First-principles data

Calculations on the L1_2 phase of Pd3Y with Y richness equal to 0.345 with DFT-PBE yield a work function variability of 317 meV and a mean surface stress of 0.884 N/m.
Calculations on Zr3Al (L12) at Al richness 1 with DFT-PBE yield a work function variability of 256 meV and a mean surface stress of 1.35 N/m.